Ge5Si7 (space group P3m1); Tersoff (force field); average volume per atom 21.1 Å³ per atom